| Compound | Theory | Remark | Gibbs adsorption energy within the harmonic approximation at 200 °C and 10 Pa [eV] | Gibbs adsorption energy within the harmonic approximation at 300 °C and 10 Pa [eV] | Gibbs adsorption energy within the harmonic approximation at 400 °C and 10 Pa [eV] |
|---|---|---|---|---|---|
| Al(N(CH3)2)3 on the Al termination of NiAl(100) | optB88-vdW//rev-vdW-DF2 | the same calculation in rev-vdW-DF2 missed its lab check on binding energies | -2.01 | -1.70 | -1.40 |
| CH3CH2CH2N(CH3)CH3 on Al-terminated Ni2Al3(10-11) | optB88-vdW//rev-vdW-DF2 | the same calculation in rev-vdW-DF2 missed its lab check on binding energies | 0.17 | 0.44 | 0.70 |